{"formula": "tetragonal tungsten disilicide", "sg": "I4/mmm, No. 139", "xc": "DFT-PBE", "cell parameter a [Å]": 3.228, "c [Å]": 7.864, "density [g/cm3]": 9.729, "average nearest-neighbor distance [Å]": 2.611, "closest atom–atom distance [Å]": 2.603, "experimental value": "a = 3.2, c = 7.81 Å (C11b), density 9.857 g/cm³ (tetragonal)"}
{"formula": "InGa₃N₄", "sg": "Amm2, No. 38", "case": "Pb substitutional on Ga (Pb(Ga)) (site 1 of 2), -0.5% (010) biaxial strain ({110} of the parent cubic lattice), 16.7% Pb-doped", "xc": "DFT-PBE", "cell parameter a [Å]": 3.285, "length of lattice vector b [Å]": 6.899, "c [Å]": 9.334, "average nearest-neighbor distance at the 4-coordinate dopant site [Å]": 2.213, "lattice volume change on a per-atom basis [%]": 3.886}
{"formula": "molybdenum trioxide-II", "sg": "P2₁/m, No. 11", "case": "H substitutional on O (H(O)) (site 2 of 3), 1 of 24 replaced", "xc": "r²SCAN+rVV10", "cell parameter a [Å]": 3.741, "length of lattice vector b [Å]": 3.705, "c [Å]": 7.319, "average nearest-neighbor distance at the 2-coordinate dopant site [Å]": 1.924, "lattice volume change on a per-atom basis [%]": -0.317}
{"formula": "InGaSSe", "sg": "R3m, No. 160", "xc": "PBE+D3(BJ)", "cell parameter a [Å]": 3.806, "c [Å]": 24.12}
{"formula": "manganese antimonide", "case": "(101̄0)-oriented film, slab thickness of about 10 Å", "xc": "DFT-PBEsol", "cell parameter a [Å]": 4.008, "length of lattice vector b [Å]": 5.491, "average nearest-neighbor distance [Å]": 2.661, "geometric thickness (center to center of the outermost atoms) [Å]": 9.162}
{"formula": "InGa₅P₂As₄", "sg": "Pm, No. 6", "xc": "DFT-PBEsol", "cell parameter a [Å]": 6.932, "length of lattice vector b [Å]": 4.005, "c [Å]": 9.787}
{"formula": "Hf₂GaSi", "sg": "Pmn2₁, No. 31", "xc": "DFT-PBEsol", "cell parameter a [Å]": 3.722, "length of lattice vector b [Å]": 7.067, "c [Å]": 5.298, "density [g/cm3]": 10.84, "average nearest-neighbor distance [Å]": 2.586}
{"formula": "Ga3AlN4", "sg": "P3m1", "case": "Pb substituting for Al, under +3% of biaxial strain in the (0001) plane, 1 in 4", "xc": "DFT-PBEsol", "cell parameter a [Å]": 3.260, "c [Å]": 10.35, "average nearest-neighbor distance at the 4-coordinate dopant site [Å]": 2.229, "lattice volume change on a per-atom basis [%]": 2.198}
{"formula": "NiO", "sg": "R-3m", "case": "N substituting for O, 1 in 14", "xc": "DFT-PBEsol", "cell parameter a [Å]": 2.916, "c [Å]": 7.075, "average nearest-neighbor distance at the 6-coordinate dopant site [Å]": 1.951, "lattice volume change on a per-atom basis [%]": -0.677}
{"formula": "beta-silicon nitride", "sg": "P6₃/m, No. 176", "case": "C substitutional on N (C(N)) (site 2 of 2), 6.25% C doping", "xc": "DFT-PBE", "cell parameter a [Å]": 7.681, "c [Å]": 2.945, "average nearest-neighbor distance at the 3-coordinate dopant site [Å]": 1.812, "lattice volume change on a per-atom basis [%]": 1.300}
{"formula": "WMoN₂", "sg": "P6₃/mmc, No. 194", "xc": "DFT-PBEsol", "cell parameter a [Å]": 2.829, "c [Å]": 11.41}
{"formula": "Hf2TiIrSi4", "sg": "Pm", "case": "Zr substituting for Hf (site 1 of 2), 12.5% Zr", "xc": "DFT-r2SCAN", "cell parameter a [Å]": 5.027, "length of lattice vector b [Å]": 3.781, "c [Å]": 6.590, "average nearest-neighbor distance at the 7-coordinate dopant site [Å]": 2.666, "lattice volume change on a per-atom basis [%]": 0.322}
{"formula": "rutile TiO2", "sg": "P42/mnm", "case": "under -1% of biaxial strain in the (001) plane", "xc": "DFT-PBEsol", "cell parameter a [Å]": 4.548, "c [Å]": 2.958, "experimental value": "unstrained TiO2 (rutile, P42/mnm): a = 4.593, c = 2.961 Å"}
{"formula": "TaNbC₂", "sg": "P6̄m2, No. 187", "xc": "DFT (LDA)", "cell parameter a [Å]": 3.662, "c [Å]": 4.366, "density [g/cm3]": 9.758, "average nearest-neighbor distance [Å]": 2.114, "closest atom–atom distance [Å]": 2.114}
{"formula": "Nb₂W₂MoS₁₀", "sg": "Cm, No. 8", "xc": "r²SCAN+D3(BJ)", "cell parameter a [Å]": 27.17, "length of lattice vector b [Å]": 3.246, "c [Å]": 6.317, "density [g/cm3]": 5.854, "average nearest-neighbor distance [Å]": 2.410, "angle between the a and c axes of the conventional cell [degrees]": 98.97}
{"formula": "Ga4AlSb5", "sg": "Cm", "xc": "DFT-r2SCAN", "cell parameter a [Å]": 7.522, "length of lattice vector b [Å]": 21.73, "c [Å]": 4.350}